DFT results

We ran DFT-PBE on trigonal Ga₂NP (P3m1) (uniaxially strained by +1.5% along [112̄0]) and found that its energy relative to the unstrained cell is 1.433 meV/atom and its uniaxial stress, positive in tension is 2.045 GPa.
When rhombohedral Mg₆ZnO₇ (R3̄m) (+1.6% strain along [0001], no Poisson relaxation) is calculated with rigid-ion Morse (force field), the energy relative to the unstrained cell is 2.338 meV/atom and the uniaxial stress, positive in tension is 4.919 GPa.
When tetragonal NaCuS (P4/nmm) (+3% (001) biaxial strain, out-of-plane dimension fixed) is calculated with DFT-PBEsol, the energy relative to the unstrained cell is 10.59 meV/atom and the mean in-plane stress, positive in tension is 3.325 GPa.
When tetradymite-type Sb₂SeTe₂ (uniaxially strained by +1.5% along [112̄0]) is calculated with SevenNet-0+D3(BJ) (machine-learned potential), the energy relative to the unstrained cell is 0.719 meV/atom and the uniaxial stress, positive in tension is 0.518 GPa.
We ran DFT-PBE on gallium monoarsenide (uniaxially strained by +2% along [110]) and found that its energy relative to the unstrained cell is 2.857 meV/atom and its uniaxial stress, positive in tension is 1.896 GPa.
When hexagonal ordered Ta₀.₅Nb₀.₅N (P6̄m2) (uniaxially strained by +1.5% along [112̄0]) is calculated with PET-OMat-S (machine-learned potential), the energy relative to the unstrained cell is 3.951 meV/atom and the uniaxial stress, positive in tension is 7.652 GPa.
When In2NP (Pmc21) (-2% uniaxial strain along [100]) is calculated with SevenNet-l3i5+D3(BJ) (machine-learned potential), the energy relative to the unstrained cell is 1.699 meV/atom and the uniaxial stress, positive in tension is -1.362 GPa.
When monoclinic ordered GaP₀.₁₂₅As₀.₈₇₅ (Cm) (shear strain of +5.4% between the [001] and [010] directions) is calculated with MACE-MPA-0 (machine-learned potential), the energy relative to the unstrained cell is 8.290 meV/atom and the shear stress is 2.097 GPa.
When TaNb3AsP3 (Cm) (+3% biaxial strain in the (001) plane) is calculated with DFT-PBEsol, the energy relative to the unstrained cell is 27.72 meV/atom and the mean in-plane stress, positive in tension is 9.218 GPa.
We ran PET-OMat-S (machine-learned potential) on rhombohedral ordered Hg₀.₅Zn₀.₅Se (R3m) (+2% (0001) biaxial strain) and found that its energy relative to the unstrained cell is 5.775 meV/atom and its mean in-plane stress, positive in tension is 1.654 GPa.
When Pd3AuCu4 (Pmm2) (-1% uniaxial strain along [001]) is calculated with EAM (force field), the energy relative to the unstrained cell is 0.473 meV/atom and the uniaxial stress, positive in tension is -1.110 GPa.
When bct Sn (I4/mmm) (+2.4% biaxial strain in the (110) plane, other dimensions held) is calculated with LAK (remark: doubtful), the energy relative to the unstrained cell is 6.887 meV/atom.